Compound; Symmetry; Functional; Remark; Energy of mixing ΔE_mix (reference states: Cu₂Ge and Cu₂Si, both in space group P4/nmm) [meV per atom]
Cu4SiGe; Imma; LDA; doubtful: it includes the strain energy of another functional's geometry; 7.104